First-principles data

Within DFT-PBEsol, ordered Cs₀.₅Rb₁.₅Se in #115 is found to have a formation enthalpy of -1.06 eV/atom.

C₂NY₂Zr in #12 was studied in PET-OMat-S (machine-learned potential), where its cell volume per atom equals 14.7 Å^3/atom.